amorphous SiO2 (4.1 F nm⁻²), ligand transfer F* + Ga(CH3)3 → CH3* + GaF(CH3)2, which hands CH3 to a top Si atom (originally bonded to 3 O and 1 F), A = 1.45 nm² per surface cell
functional: RPBE//r2SCAN+rVV10
remark: not checked against measurements; one patch of a glass that a learned potential made; the surface is metastable, as it has a lower form
initial-state adsorption energy E_ads (negative values indicate binding): 0.31 eV
reaction energy ΔE = E(separated products) − E(separated reactants): -0.01 eV
reaction energy with products still adsorbed, relative to the separated reactants: 0.15 eV
energy of the desorbed gaseous product relative to its adsorbed state: -0.16 eV